KLiSi2O5 (P21), electrons by r²SCAN + spin-orbit coupling → absolute Seebeck coefficient S(T = 300 K) at doping level N = 1e+18 cm⁻³ -406 uV/K, absolute Seebeck coefficient S(T = 300 K) at doping level N = 1e+19 cm⁻³ -215 uV/K, absolute Seebeck coefficient S(T = 300 K) at doping level N = 1e+20 cm⁻³ -69 uV/K